TASK predicts that near-interface oxygen vacancy in a-La2O3/a-SiO2 (z = 3.3 Å into a-SiO2 (z = 0 at interface 1), bonding neighbors: 2 Si) (remark: one site in one model; a metastable level in HSE06; the same calculation in HSE06 missed its lab check) has an Et − Ev (+2/+1), a-La2O3 of 0.45 eV and an Et − Ev (0/-1), a-La2O3 of 3.60 eV.